PET-MAD-S 1.6 (machine-learned potential) run on Ba4SnP in P4/mmm finished: ΔHf = -0.89 eV/atom